Calculated properties

substrate-free 1L 2H-MoSe2 with one Ru adatom was studied in hybrid DFT (HSE06) (remark: the same atoms are lower as another defect; such sites, shapes and spins missed their lab check), where its height of the Ru atom above the outermost atomic plane (q = 0) equals 1.23 Å, its net atomic charge of Ru from Bader analysis, charge state 0 equals 0.18 e, its μ_spin, net, at charge -1 equals 1 μB, its d_min(Ru–Se) in charge state -1 equals 2.29 Å, its height of the Ru atom above the outermost atomic plane (q = -1) equals 1.15 Å and its net atomic charge of Ru from Bader analysis, charge state -1 equals 0.03 e.